We ran r²SCAN+rVV10 on rhombohedral TiNb2Te4Se2 in R3m, no. 160 and found that its Nb spin moment magnitude (with SOC) is 0.55 Bohr magnetons and its total spin moment (SOC included) is 1.53 μB per formula unit.